According to r²SCAN with semicore states, an O atom (bonded to 2 In and 1 Ga at 1.85 to 2.14 Å) (the higher in coupling of 2 such) in amorphous InGaZnO4 (defect-free, quenched sample 4) (remark: such values missed their lab check; a learned potential made the glass) has a nuclear quadrupole coupling constant C_Q of ¹⁷O of 5.43 MHz.
At the r²SCAN on r²SCAN+rVV10 geometries level, a C atom (bonded to H, 2 C and La; one of 12 alike) of intact adsorbed La(iPrCp)3 on α-cristobalite SiO₂(101) with 4.9 Q³ silanols/nm² (surface coverage 0.61 nm⁻²) shows an initial-state Bader charge of C (no core hole) of -0.11 e and a spread of the C 1s initial-state shifts across like atoms (highest minus lowest) of 0.30 eV.